At the HSE06 ΔSCF on r2SCAN+rVV10 geometries level, an N atom (bonded to 2 H and C, and to Hf of the surface; donating an H bond to O) of intact adsorbed tBuNH2 on hydroxylated (-111) surface of monoclinic HfO2 with 2.3 terminal and 2.3 bridging OH groups per nm² (0.76 nm⁻² coverage) (remark: not checked against measurements) shows a core-level N 1s binding-energy shift (relative to N bonded to 2 H and C in gaseous tBuNH2) of -0.30 eV.